Calculated properties

HSE06-D3//r2SCAN+rVV10 gives α-cristobalite SiO2(101) with 4.9 Cl per nm² and adsorbed HF (non-dissociative adsorption, θ = 0.61 nm⁻²) (remark: not checked against measurements) an adsorption energy (negative if bound) of -0.18 eV.